At the rev-vdW-DF2 level, 2H-NbS2 shows a mass density of 4.45 g cm⁻³, an energy relative to the most stable decomposition products of 13 meV atom⁻¹ and a DOS at the Fermi level of 0.96 per eV per atom. When it is measured, the density is 4.41 g/cm³ (hexagonal).